Calculated properties

When the (010) face of monoclinic Zr₃MoC₂N₂ (space group Cm, No. 8) (8.0 Å slab) is calculated with PBEsol, the vacuum work function is 3.22 eV. We ran SG4 on a (112̄0) slab of HgAsP (thickness t ≈ 9 Å (ordered-cell indices), Bi substitution at the outermost P sites) and found that its vacuum work function is 3.95 eV.